transition-state theory on optB88-vdW//r²SCAN+rVV10 gives the reaction FC6H4NH2 → FC6H4NH2* (which only swaps a proton with the surface) on a-HfO2 with a surface OH coverage of 6.7 per nm² (surface cell area 1.19 nm², p = 10 Pa) (remark: r2SCAN+rVV10 missed its lab check on sticking probabilities; a lower path may exist; one patch of a glass that a learned potential made; other bonds change too; the saddle may be that of another motion; the step only swaps a proton, and leaves the molecule whole) a log10 of the rate constant of the reverse reaction in s⁻¹ at 250 °C of 2.0. transition-state theory on rev-vdW-DF2//r²SCAN+rVV10 gives the reaction Ru(acac)2(CO)2 → Ru(acac)(CO)2* + acac* (Ru(acac)2(CO)2 = bis(acetylacetonato)dicarbonylruthenium) on bare W(110) (1.48 nm² cell, gas at 10 Pa) (remark: this method missed its lab check on sticking probabilities; crowded by its periodic images; the saddle covers only part of the step) a log10 of the rate constant of the reverse reaction in s⁻¹ at 250 °C of 12.3. transition-state theory on r²SCAN+rVV10 predicts that the reaction N-H* + SiH(NMe2)3 → N-SiH(NMe2)2* + HNMe2 (SiH(NMe2)3 = tris(dimethylamino)silane) on amorphous Si3N4 with 4.3×10¹⁴ cm⁻² NH2 and 4.3×10¹⁴ cm⁻² NH (surface cell area 1.16 nm², p = 10 Pa) (remark: this method missed its lab check on sticking probabilities; its edge-sharing tetrahedra may be unusually reactive; one patch of a glass that a learned potential made; the slab has a lower form) has a log10 of the rate constant of the reverse reaction in s⁻¹ at 250 °C of -1.3 and a log10 of the reactive sticking coefficient at 250 °C of -11.6. transition-state theory on HSE06-D3(BJ)//r²SCAN+rVV10 predicts that the reaction O-H* + RuO4 → O-RuO3(OH)* on α-cristobalite SiO2(101) slab terminated by single silanols at a coverage of 4.9 nm⁻² (surface cell area 1.63 nm², p = 10 Pa) (remark: r2SCAN+rVV10 missed its lab check on sticking probabilities; its electronic state is in doubt) has a log10 of the rate constant of the reverse reaction in s⁻¹ at 250 °C of 10.7. transition-state theory on rev-vdW-DF2//r²SCAN+rVV10 predicts that the reaction Ru(tmm)(CO)3 → Ru(tmm)(CO)2* + CO* (Ru(tmm)(CO)3 = tricarbonyl(trimethylenemethane)ruthenium) at a full inhibitor layer of butanal (bound by butanal → C4H7O* + ½ H2; 5.6 per nm²) on bare TiN(100) (1.78 nm² cell, gas at 10 Pa) (remark: not checked against measurements; a higher saddle may lie on the way; from a constrained structure, not a true saddle; the inhibitors move aside, over an unknown barrier; with estimated vibrations) has a log10 of the rate constant of the reverse reaction in s⁻¹ at 250 °C of -0.4. transition-state theory on r²SCAN+rVV10 gives the reaction N-H* + HfI4 → N-HfI3* + HI on AlN(0001) with every outermost Al atom capped, 75% by NH2 and 25% by NH3 (surface cell area 1.00 nm², p = 10 Pa) (remark: this method missed its lab check on sticking probabilities; the adsorbed by-product has given its proton to another atom; the polar slab has an unscreened field) a log10 of the rate constant of the reverse reaction in s⁻¹ at 250 °C of 9.8. transition-state theory on rev-vdW-DF2//r²SCAN+rVV10 predicts that the reaction Hf(NMe2)4 → C8H23HfN4* + H* (by C-H scission; Hf(NMe2)4 = tetrakis(dimethylamido)hafnium) at a full inhibitor layer of acetic acid (bound by AcOH → C2H3O2* + ½ H2; 6.8 per nm²) on bare Co(0001) surface (surface cell area 1.47 nm², p = 10 Pa) (remark: not checked against measurements; a product has no bond to the surface, and might desorb; the inhibitors move aside, over an unknown barrier; with estimated vibrations) has a log10 of the rate constant of the reverse reaction in s⁻¹ at 250 °C of 4.3. transition-state theory on optB88-vdW//r²SCAN+rVV10 predicts that the reaction PH3 → PH2* + H* (with the H going to the surface's O) on amorphous Al2O3 with 7.2 OH per nm² (1.11 nm² cell, gas at 10 Pa) (remark: r2SCAN+rVV10 missed its lab check on sticking probabilities; one patch of a glass that a learned potential made; other bonds change too; the slab has a lower form) has a log10 of the rate constant of the reverse reaction in s⁻¹ at 250 °C of 6.4. transition-state theory on rev-vdW-DF2//r²SCAN+rVV10 gives the reaction O-H* + SiMe3(NMe2) → O-SiMe3* + HNMe2 (SiMe3(NMe2) = (dimethylamino)trimethylsilane) on hydroxylated m-ZrO2(-111) slab carrying 4.5 bridging OH per nm² (surface cell area 1.33 nm², p = 10 Pa) (remark: this method missed its lab check on sticking probabilities) a log10 of the rate constant of the reverse reaction in s⁻¹ at 250 °C of -0.8 and a log10 of the reactive sticking coefficient at 250 °C of -7.0. transition-state theory on HSE06-D3(BJ)//r²SCAN+rVV10 predicts that the reaction O-H* + HfCl4 → O-HfCl3* + HCl on a-InGaZnO4 with a surface OH coverage of 6.9 per nm² (surface cell area 1.16 nm², p = 10 Pa) (remark: r2SCAN+rVV10 missed its lab check on sticking probabilities; one patch of a glass that a learned potential made; the slab has a lower form) has a log10 of the rate constant of the reverse reaction in s⁻¹ at 250 °C of 10.8 and a log10 of the reactive sticking coefficient at 250 °C of 0.0. transition-state theory on HSE06-D3(BJ)//r²SCAN+rVV10 gives the reaction [C2H3O2]* + HfCl4 → Cl* + [C2H3O2]HfCl3* at a full inhibitor layer of acetic acid (bound by AcOH + OH* → C2H3O2* + H2O; 4.1 per nm²) on Mo native oxide, modeled as a-MoO3 with 4.1 OH/nm² (surface cell area 1.46 nm², p = 10 Pa) (remark: not checked against measurements; a lower path may exist; a structure isn't fully relaxed; a surface atom is drawn up, over an unknown barrier; from a constrained structure, not a true saddle; in the adsorbed product the ligand only bridges to the surface; one patch of a glass that a learned potential made; other bonds change too; the reference layer relaxed to a lower form; with estimated vibrations) a log10 of the rate constant of the reverse reaction in s⁻¹ at 250 °C of 7.6. transition-state theory on rev-vdW-DF2//r²SCAN+rVV10 gives the reaction Mo(PhEt)2 → C16H19Mo* + H* (by C-H scission; Mo(PhEt)2 = bis(ethylbenzene)molybdenum) at a full inhibitor layer of acetic acid (bound by AcOH → C2H3O* + O* + ½ H2; 3.9 per nm²), less one molecule per cell, on bare Mo(110) (1.54 nm² cell, gas at 10 Pa) (remark: not checked against measurements; an unconfirmed saddle; the inhibitors move aside, over an unknown barrier; with estimated vibrations) a log10 of the rate constant of the reverse reaction in s⁻¹ at 250 °C of 8.3 and a log10 of the reactive sticking coefficient at 250 °C of 0.0.